Task: estimate the GGA-PBEsol result for Zn2HgS3 [P3m1].
Answer: me* 0.10 mₑ

Q: What does r²SCAN give for 3C-SiC [F-43m] (+1% biaxial strain in the (001) plane) (remark: doubtful: the result may have an error that comes from the set-up or the analysis)?
A: The me* is 0.30 mₑ.
Measurements on unstrained SiC (zincblende, F-43m) find an electron mass of 0.31 m_e.

Task: estimate the GLLB-SC result for Zn2BeS3 [P3m1] (+3% biaxial strain in the (10-10) plane).
Answer: me* 0.24 mₑ

Q: What does PBE+D4 give for cubic BAs [F-43m] (+2% biaxial strain in the (001) plane)?
A: The me* is 0.30 mₑ.